First-principles data

reaction Al(Me-amd)(CH3)2* → Al(CH3)2* + Me-amd* on Al/Cu-terminated θ-CuAl2(101), Me-amd: N,N'-dimethylacetamidinate by RPBE//rev-vdW-DF2 -> apparent activation energy relative to the gas-phase reactant 0.31 eV
fluorinated β-Ga$_2$O$_3$ (010) surface with an F coverage of 11.6 nm⁻², reaction Ga* + 3 F* + 2 NH3(g) → Ga vacancy + GaF(NH2)2(g) + 2 HF(g) at a top Ga atom (originally bonded to 3 F and 2 O), periodic surface cell, 1.37 nm² in area by HSE06-D3(BJ)//r2SCAN+rVV10 (remark: r2SCAN+rVV10 missed its lab check on which materials etch; the surface is metastable, as it has a lower form) -> overall reaction energy, normalised to the number of atoms removed 4.98 eV
α-quartz SiO$_2$(10$\bar{1}$0) with 7.6 vicinal OH/nm², C atom (bonded to 3 H and Al; C-Al 1.95 Å) of intact adsorbed AlMe2Cl, adsorbed at a surface density of 0.76 × 10¹⁴ per cm² by r2SCAN ΔSCF on r2SCAN+rVV10 geometries (remark: its lab check passed, but had no case like this) -> C 1s core ionization energy (relative to the vacuum level of the surface with no adsorbate, calibrated using one experimental peak) 288.61 eV
rupture of the Si–O linkage of Si(OSiH$_3$)$_2$(OH)-OH (a molecular model of SiO$_2$) on attack by HF together with HCl in water, reactants plus 3 explicit H2O, preformed etchant complex conc. 1 M, associative mechanism by LC-ωPBE-D3(BJ)/SMD//B3LYP-D4 (remark: this method missed its lab check) -> Gibbs energy change ΔG for forming the prereaction complex from the separated reactants at 25 °C 21.9 kJ mol⁻¹, ΔG(separated reactants → TS1) for Si-F formation with 3 H transfers at 25 °C 63.1 kJ mol⁻¹, relative Gibbs energy of the intermediate adduct (25 °C, separated reactants taken as zero) 26.3 kJ mol⁻¹, free energy of the second transition state (Si–O bond breaking) relative to the isolated reactants at 25 °C 38.7 kJ mol⁻¹, G$_{rel}$ of the product complex (25 °C, reference: infinitely separated reactants) 0.2 kJ mol⁻¹